Q: What does DFT-r2SCAN give for Cu substituting for Ge (4-fold site) in titanite-type CaGe2O5 in C2/c (1 in 8)?
A: The total magnetization of the cell is 3 Bohr magnetons and the largest local spin magnetic moment μ_spin is 1.010 Bohr magnetons.

Q: What does DFT-r2SCAN give for a F-for-O substitution (F_O) (site 11 of 14) in lanthanum pyrosilicate in #1 (1 in 28) (remark: doubtful: two programs disagree under PBEsol)?
A: The total magnetization of the cell is 0.334 Bohr magnetons.

Task: estimate the r2SCAN+rVV10 result for a Cl-for-O substitution (Cl_O) (site 2 of 3) in yavapaiite-type BaZrP2O8 (1 in 32).
Answer: total magnetization of the cell 1 Bohr magnetons and largest local spin magnetic moment μ_spin 0.232 Bohr magnetons

Task: estimate the DFT-r2SCAN result for the neutral Ni vacancy (V_Ni) in potassium nickel bromide (K2NiBr5) in #107 (32-atom cell).
Answer: total magnetization of the cell 4 Bohr magnetons and largest local spin magnetic moment μ_spin 1.287 Bohr magnetons

Q: What does DFT (LDA) give for the neutral Si vacancy (V_Si) (site 2 of 2) in neptunium silicide (NpSi3) in #123 (32-atom cell) (remark: doubtful)?
A: The total magnetization of the cell is 1.557 Bohr magnetons.

Q: What does DFT-r2SCAN give for a Lu-for-Ca substitution (Lu_Ca) (site 1 of 2) in calcium molybdenum oxide in #12 (1 in 4)?
A: The total magnetization of the cell is 1 Bohr magnetons and the largest local spin magnetic moment μ_spin is 0.578 Bohr magnetons.

Q: What does AM05 give for a Zr-for-Ga substitution (Zr_Ga) in gallium(III) antimonide (1 in 16)?
A: The total magnetization of the cell is 0.924 Bohr magnetons and the largest local spin magnetic moment μ_spin is 0.460 Bohr magnetons.

Q: What does r2SCAN-L give for the neutral O vacancy (V_O) (next to 1 As) in Y2MnAsO8 in #119 (36-atom cell)?
A: The total magnetization of the cell is 6 Bohr magnetons and the largest local spin magnetic moment μ_spin is 1.554 Bohr magnetons.